## MnFe2B4 (space group Immm)
DFT (PBEsol) results
remark: the magnetic order is undecided
magnetic moment per atom: 0.07 μB/atom

## YMgCo2Ni2 (space group Imm2), (103) face
r2SCAN meta-GGA results
surface energy γ: 1.75 J/m2

## L12 TaCo3 (space group Pm-3m)
r2SCAN meta-GGA results
largest local moment: 0.84 Bohr magnetons
net magnetization: 0.45 T
magnitude of the spin polarisation of the Fermi-level density of states: 92 %
lowest energy among non-FM spin configurations, referenced to FM: 25 meV per magnetic atom

## AuGa (space group Pnma)
revTPSS results
magnetic moment per atom: 0.00 μB/atom

## Ti5Si3C (space group P63/mcm)
PBEsol+DMFT at 600 K with a fixed double counting, paramagnetic results
PM-state E_gap (DMFT): 0.0 eV
m*/m_band (DMFT): 1.20
DMFT Sommerfeld coefficient per mole of formula units: 14.6 mJ/(mol K²)
maximum DMFT instantaneous local moment √⟨m_z²⟩: 1.64 Bohr magnetons
maximum single-axis long-lived local moment of the paramagnetic phase from DMFT: 0.20 Bohr magnetons

## Co2Ga (space group Cmcm)
r2SCAN meta-GGA results
V/N: 12.0 Å3/atom

## SiBr2Cl2 (space group C2/c)
DD-RSH-CAM with spin-orbit coupling results
calculated band gap Eg: 7.71 eV

## BaP3 (space group C2/m)
r²SCAN+rVV10 results
bulk elastic modulus: 50 GPa

## betaII-lithium iron silicate
r2SCAN meta-GGA results
magnetic moment per atom: 0.00 μB/atom

## SrCa2(CO3)3 (space group P31c), (10-15) face
r2SCAN meta-GGA results
remark: may be polar
surface energy γ: 0.73 J/m2

## CoIn4 (space group Im-3m)
r2SCAN meta-GGA results
ρ: 7.50 g cm⁻³
decomposition energy (negative if stable): 16 meV/atom
atomization energy per atom: 2.86 eV/atom
DOS at the Fermi level: 0.48 per eV per atom

## orthorhombic cobalt ditelluride (space group Pnnm)
r2SCAN meta-GGA results
ρ: 7.77 g cm⁻³
decomposition energy (negative if stable): -34 meV/atom
atomization energy per atom: 3.26 eV/atom
DOS at the Fermi level: 0.25 per eV per atom
experimental value: density 8 g/cm³ (marcasite, from X-ray cell), cohesive energy 3.1 eV per atom (marcasite, atomization enthalpy at 298 K, emf cell)